HfSbSe₆Ti (C2/m) by r2SCAN+rVV10 -> density 6.06 g/cm³, energy above competing phases 51 meV/atom, cohesive energy 4.38 eV/atom
Nb₂O₆Ru (P4₂/mnm) by DFT-r2SCAN -> density 6.16 g/cm³, energy above competing phases 65 meV/atom, cohesive energy 6.40 eV/atom
NbO₃Sc (P3̄m1) by DFT-r2SCAN -> density 5.73 g/cm³, energy above competing phases 227 meV/atom, cohesive energy 6.82 eV/atom, states at Fermi level 0.07 per eV per atom
Co₂InTi (P4/mmm) by DFT-r2SCAN -> density 8.18 g/cm³, energy above competing phases 39 meV/atom, cohesive energy 4.36 eV/atom, states at Fermi level 0.49 per eV per atom
NbSe (P2₁/m) by r2SCAN+rVV10 -> density 7.08 g/cm³, energy above competing phases 65 meV/atom, cohesive energy 5.58 eV/atom, states at Fermi level 0.41 per eV per atom
AgCrO₄ (P4/n) by r2SCAN+U -> density 4.08 g/cm³, energy above competing phases 79 meV/atom
MnNi₄ (I4/m) by DFT-r2SCAN -> density 8.66 g/cm³, energy above competing phases 54 meV/atom, cohesive energy 4.48 eV/atom, states at Fermi level 0.73 per eV per atom
Ir₂O₈Sb₃ (Cc), spin-paired calculation by r2SCAN+rVV10 -> density 9.35 g/cm³, cohesive energy 4.73 eV/atom, states at Fermi level 0.202 per eV per atom
Li12FeCr3Ti4O20 (Pm) by r2SCAN+U -> density 3.78 g/cm³, energy above competing phases 18 meV/atom
HgCd3Te4 (I-42m) by r2SCAN+rVV10 -> density 6.28 g/cm³, energy above competing phases 3 meV/atom, cohesive energy 2.25 eV/atom
La₂O₁₂S₂Te₂ (P1) by r2SCAN+rVV10 -> density 4.91 g/cm³, energy above competing phases 84 meV/atom, cohesive energy 5.08 eV/atom
Mn₃P₃Sc (R3m) by r2SCAN+rVV10 -> density 4.28 g/cm³, cohesive energy 4.43 eV/atom, states at Fermi level 0.143 per eV per atom
CrF₇W (P1̄) by r2SCAN+U+rVV10 -> density 5.13 g/cm³, energy above competing phases 15 meV/atom
Ba₃MoS₆ (P1) by DFT-r2SCAN -> density 4.05 g/cm³, energy above competing phases 63 meV/atom, cohesive energy 4.65 eV/atom
Sc₃V₃CH (Cm) by DFT-r2SCAN -> density 4.12 g/cm³, cohesive energy 4.62 eV/atom, states at Fermi level 0.263 per eV per atom
O₅Sb₂Sn₂ (Cmce) by r2SCAN+rVV10 -> density 5.68 g/cm³
Ba₄Bi₄CuIn (Pm) by DFT-r2SCAN -> density 6.72 g/cm³, energy above competing phases 42 meV/atom, cohesive energy 3.23 eV/atom, states at Fermi level 0.03 per eV per atom
Ga3AlO3 (C2/m) by DFT-r2SCAN -> density 5.29 g/cm³, energy above competing phases 80 meV/atom, cohesive energy 4.81 eV/atom, states at Fermi level 0.10 per eV per atom
BaGe₂N₅Nb (P2₁/c) by r2SCAN+rVV10 -> density 5.52 g/cm³, energy above competing phases 10 meV/atom, cohesive energy 5.33 eV/atom
BiCoSi₂ (P3̄m1), spin-paired calculation by r2SCAN+rVV10 -> density 7.37 g/cm³, cohesive energy 4.52 eV/atom, states at Fermi level 0.242 per eV per atom
Mg₂O₈V₅ (P4₂/mmc) by r2SCAN+U -> density 4.79 g/cm³, energy above competing phases 86 meV/atom, states at Fermi level 0.16 per eV per atom
Sc5Co8Sn3 (Pm-3m) by DFT-r2SCAN -> density 7.20 g/cm³, energy above competing phases 53 meV/atom, cohesive energy 4.56 eV/atom, states at Fermi level 0.32 per eV per atom
Ba₄O₉Sb₂ (C2/c) by DFT-r2SCAN -> density 6.29 g/cm³, energy above competing phases 40 meV/atom, cohesive energy 5.03 eV/atom
AgLaO₄Ru (P4/mmm) by DFT-r2SCAN -> density 6.55 g/cm³, energy above competing phases 271 meV/atom, cohesive energy 5.17 eV/atom